orthorhombic Dy2SrO4 (space group No. 62) / r2SCAN / r2SCAN-BTE κl ∥ a at 600 K 1.71 W/m·K / κL along b at 600 K (r2SCAN, phonon BTE) 3.63 W/m·K / r2SCAN BTE lattice thermal conductivity along c at 600 K 1.70 W/m·K / MFP below which phonons contribute 50% of κ_lat at 600 K (r²SCAN, BTE) 11.6 nm / lattice contribution to the thermal conductivity at 600 K (directional average, single isotope per element, r2SCAN + BTE) 2.35 W/m·K / 4-phonon to total scattering rate ratio for heat-carrying modes (phonon BTE, r2SCAN, 600 K) 15.2 %
ZrGe2O6 (space group P-31m) / r2SCAN / r2SCAN-BTE κl ∥ a at 600 K 8.44 W/m·K / κL along b at 600 K (r2SCAN, phonon BTE) 8.44 W/m·K / r2SCAN BTE lattice thermal conductivity along c at 600 K 7.49 W/m·K / MFP below which phonons contribute 50% of κ_lat at 600 K (r²SCAN, BTE) 18.9 nm / lattice contribution to the thermal conductivity at 600 K (directional average, single isotope per element, r2SCAN + BTE) 8.20 W/m·K / 4-phonon to total scattering rate ratio for heat-carrying modes (phonon BTE, r2SCAN, 600 K) 4.9 %
monoclinic Ga2Si2O7 (space group No. 14) / r2SCAN / r2SCAN-BTE κl ∥ a at 600 K 5.21 W/m·K / κL along b at 600 K (r2SCAN, phonon BTE) 5.19 W/m·K / r2SCAN BTE lattice thermal conductivity along c at 600 K 4.43 W/m·K / MFP below which phonons contribute 50% of κ_lat at 600 K (r²SCAN, BTE) 32.9 nm / lattice contribution to the thermal conductivity at 600 K (directional average, single isotope per element, r2SCAN + BTE) 5.02 W/m·K / 4-phonon to total scattering rate ratio for heat-carrying modes (phonon BTE, r2SCAN, 600 K) 11.3 %
triclinic VAlO4 (space group No. 2) / r2SCAN / r2SCAN-BTE κl ∥ a at 600 K 4.41 W/m·K / κL along b at 600 K (r2SCAN, phonon BTE) 4.15 W/m·K / r2SCAN BTE lattice thermal conductivity along c at 600 K 3.71 W/m·K / MFP below which phonons contribute 50% of κ_lat at 600 K (r²SCAN, BTE) 28.0 nm / lattice contribution to the thermal conductivity at 600 K (directional average, single isotope per element, r2SCAN + BTE) 4.14 W/m·K / 4-phonon to total scattering rate ratio for heat-carrying modes (phonon BTE, r2SCAN, 600 K) 12.7 %
rhombohedral ZrCaO3 (space group No. 161) / r2SCAN / r2SCAN-BTE κl ∥ a at 600 K 4.47 W/m·K / κL along b at 600 K (r2SCAN, phonon BTE) 4.47 W/m·K / r2SCAN BTE lattice thermal conductivity along c at 600 K 4.19 W/m·K / MFP below which phonons contribute 50% of κ_lat at 600 K (r²SCAN, BTE) 18.6 nm / lattice contribution to the thermal conductivity at 600 K (directional average, single isotope per element, r2SCAN + BTE) 4.39 W/m·K / 4-phonon to total scattering rate ratio for heat-carrying modes (phonon BTE, r2SCAN, 600 K) 8.8 %
monoclinic Al2CaO4 (space group No. 11) / r2SCAN / r2SCAN-BTE κl ∥ a at 600 K 10.79 W/m·K / κL along b at 600 K (r2SCAN, phonon BTE) 7.76 W/m·K / r2SCAN BTE lattice thermal conductivity along c at 600 K 5.82 W/m·K / MFP below which phonons contribute 50% of κ_lat at 600 K (r²SCAN, BTE) 14.3 nm / lattice contribution to the thermal conductivity at 600 K (directional average, single isotope per element, r2SCAN + BTE) 8.09 W/m·K / 4-phonon to total scattering rate ratio for heat-carrying modes (phonon BTE, r2SCAN, 600 K) 7.4 %
cubic Tm2CaO4 (space group No. 227) / r2SCAN / r2SCAN-BTE κl ∥ a at 600 K 7.19 W/m·K / κL along b at 600 K (r2SCAN, phonon BTE) 7.19 W/m·K / r2SCAN BTE lattice thermal conductivity along c at 600 K 7.19 W/m·K / MFP below which phonons contribute 50% of κ_lat at 600 K (r²SCAN, BTE) 73.3 nm / lattice contribution to the thermal conductivity at 600 K (directional average, single isotope per element, r2SCAN + BTE) 7.20 W/m·K / 4-phonon to total scattering rate ratio for heat-carrying modes (phonon BTE, r2SCAN, 600 K) 7.0 %